DFT (PBEsol) gives a V_Ga[0] center (site 2 of 2) in AlAs2Ga3Sb2 (C2) (relative to the pure elements, supercell of 32 atoms) a defect formation energy of 2.42 eV.
DFT (PBEsol) gives LaPd4Al3 (C2/m) a reflectance at 589 nm of 62.68 %, a refractive index at 589 nm of 1.309, an extinction coefficient at 589 nm of 2.950, a refractive index at 193 nm of 1.464 and an extinction coefficient at 193 nm of 1.657.
r2SCAN meta-GGA predicts that Ag7AuCu2Mn (Cm) has a volume of 16.1 Å³ per atom.
AM05 predicts that a CoMoNbTi(010) slab (Imm2) (slab thickness = 4.3 Å) has a work function of 3.49 eV.
HSE06 hybrid DFT gives Al2Cu4Zr3 (C2/m) a calculated band gap of 0.00 eV.
HISS predicts that the (10-11) surface of Ta6Zn7 (R-3m) (12.8 Å film) has a work function of 4.08 eV.
HSE06 hybrid DFT predicts that an O_S center (site 2 of 4) in wurtz-kesterite Ag2S4SiZn (sublattice concentration 1/16) has a substitution energy of -1.59 eV.
rev-vdW-DF2 gives a V_Sb[0] center in Cu3SbSe4 (P-43m) (relative to the pure elements, supercell of 32 atoms) (remark: doubtful: it includes the strain energy of another functional's geometry) a defect formation energy of 1.75 eV.
HISS gives CHo2N2O2 (P-3m1) a calculated band gap of 5.64 eV.
HSE06 hybrid DFT gives an Al2InNi3(110) slab (P4/mmm) (slab thickness = 6.2 Å) (remark: doubtful: it includes the strain energy of another functional's geometry) a surface energy of 1.50 J/m².
PET-OMAD-S (machine-learned potential) gives Ti3VCN3 (R3m) a bulk modulus of 277 GPa.
SG4 gives a V_Ge[0] center (site 1 of 3) in Ge5Se6 (C2/m) (33 atoms per supercell) a density of states within about 0.4 eV of the Fermi level of 0.441 states/eV per atom.